DFT results

When rhombohedral In4MgMnSe8 in R3m (for T = 600 K) is calculated with r2SCAN+rVV10, the κ_L is 1.5 W/m·K, the isotopically pure lattice thermal conductivity is 1.5 W/m·K, the lattice thermal conductivity including grain-boundary scattering (100 nm grains) is 1.0 W/m·K, the phonon thermal diffusivity D_ph is 0.92 mm²/s, the C_V per unit volume is 1.61 MJ/(m³ K) and the heat-capacity-weighted anharmonic phonon linewidth as a percentage of frequency is 6.6.
When MgInAlS4 in I-4 (at 300 K) is calculated with r²SCAN, the κ_L is 8.0 W/m·K, the isotopically pure lattice thermal conductivity is 8.0 W/m·K, the lattice thermal conductivity including grain-boundary scattering (100 nm grains) is 3.6 W/m·K, the phonon thermal diffusivity D_ph is 5.3 mm²/s, the C_V per unit volume is 1.50 MJ/(m³ K) and the heat-capacity-weighted anharmonic phonon linewidth as a percentage of frequency is 1.1.
We ran r2SCAN+rVV10 on tetragonal ordered Cd0.25Zn0.75Se in P-4m2 (for T = 300 K) and found that its κ_L is 7.3 W/m·K, its isotopically pure lattice thermal conductivity is 7.5 W/m·K, its lattice thermal conductivity including grain-boundary scattering (100 nm grains) is 3.8 W/m·K, its phonon thermal diffusivity D_ph is 4.4 mm²/s, its C_V per unit volume is 1.66 MJ/(m³ K) and its heat-capacity-weighted anharmonic phonon linewidth as a percentage of frequency is 1.5.
When high-pressure orthorhombic FeP4 (for T = 600 K) is calculated with r²SCAN, the lattice thermal conductivity along the a axis is 18 W/m·K, the LTC along the b-axis is 16 W/m·K and the κ_lat (c axis) is 14 W/m·K.